Simulation summary

We ran HSE06 with spin–orbit coupling on Ca1 N1 P1 Sr2 [P4/mmm] and found that its undoped Seebeck coefficient (600 K) is -252 μV/K and its undoped Seebeck coefficient (900 K) is -154 μV/K.